Calculated properties

At the ωB97X-D3(BJ) level, the In(CH3)F2 + HF → InF3 + CH4 TS (protolysis, gas phase) (on the singlet surface) shows an In···C separation in the bond undergoing cleavage of 2.28 Å, a Mayer bond order of the scissile indium–carbon bond of 0.65, a H···F separation in the bond undergoing cleavage of 1.20 Å, a Mayer bond order of the scissile hydrogen–fluorine bond of 0.40, a forming In–F bond length of 2.14 Å and a Mayer bond order of the forming In-F bond of 0.43.